Pd10ZnAg (C2/m) by optB86b-vdW (remark: doubtful: it includes the strain energy of another functional's geometry) => E_mix (ref. Pd₅Zn and Pd₅Ag, both C2/m) -3.063 meV per atom